DFT results

r2SCAN meta-GGA predicts that Ca4N2ClF (R-3m) has a NN Ca–N separation of 2.41 Å, a NN Ca–F separation of 2.61 Å and a NN Ca–Cl separation of 2.93 Å. r2SCAN meta-GGA gives strontium palladium germanide (SrPd2Ge) (R-3m) a NN Pd–Ge separation of 2.57 Å and a NN Sr–Pd separation of 3.14 Å.